Simulation summary

VNiGa (No. 187), Pb_Ga defect, 1 in 12 | DFT-r2SCAN | energy of substitution 2.3 eV
GaAl₅N₆ (No. 156), Al_Ga⁰ defect, 48-atom cell | DFT (LDA) | calculated width of the largest electronic gap close to EF 3.744 eV | calculated ε(lowest unoccupied) − ε(highest occupied) 3.744 eV
Cr₂Se₂ClI (No. 25), Br_I defect, 1 in 4 | SevenNet-l3i5 (machine-learned potential) (remark: doubtful: it includes the strain energy of another functional's geometry) | energy of substitution -0.6 eV
Ta₅Sn(010) slab (No. 65), 13.7 Å film | DFT-r2SCAN | nearest-neighbor distance averaged over all atoms 2.830 Å | film thickness measured between the outermost atomic centers 11.35 Å | shortest interatomic distance d_min 2.745 Å
ullmannite-type IrSbSe (P213), (001) surface, 6.2 Å film | evGW0@PBEsol | calculated minimum direct band gap 0.911 eV
Co₂PtNi₂Al₅ (No. 99) | LAK | density of states N(E) averaged over approximately EF ± 0.4 eV 0.453 states/eV per atom
Rb₂Mo₃As₃ (No. 187), v_Rb⁰ defect (site 1 of 2), 32-atom cell | DFT-HSE06 | density of states N(E) averaged over approximately EF ± 0.4 eV 0.351 states/eV per atom
YNi₃Ga₂ (No. 191), Sc_Y defect (6-fold site), 1 in 6 | PET-MAD-S 1.6 (machine-learned potential) | energy of substitution 0.1 eV